Computed values

We ran r2SCAN+U on CuPd2O4 (Fd-3m) and found that its R(450 nm) is 35 %, its R(550 nm) is 58 %, its R(633 nm) is 53 % and its R(650 nm) is 52 %.
When tetragonal YPd₈Pt₄ intermetallic (#139) is calculated with r2SCAN, the R(450 nm) is 58 %, the R(550 nm) is 60 %, the R(633 nm) is 64 % and the R(650 nm) is 65 %.